Task: estimate the HSE06 ΔSCF on r²SCAN+rVV10 geometries result for an O atom (in a molecule with no bond to the surface; bonded to H and C; accepting an H bond from N, donating an H bond to N) of intact adsorbed EtCOOH on β-Si₃N₄(0001) surface with 6.0 NH₂ and 6.0 NH groups per nm² (surface coverage 0.67 nm⁻²) (remark: not checked against measurements).
Answer: core-level O 1s binding-energy shift (relative to O bonded to H and C in gaseous EtCOOH) -3.34 eV